Task: estimate the r²SCAN result for a neutral Ge vacancy (next to 5 Ge, 4 Nb and 1 Ti) in TiNb2Ge6 (C222) (36-atom cell, from the pure elements).
Answer: formation enthalpy 1.8 eV

Task: estimate the PET-OMat-S (machine-learned potential) result for a neutral N interstitial in Ti8Al4C3N (P2/m) (32-atom cell, from the pure elements).
Answer: formation enthalpy -1.1 eV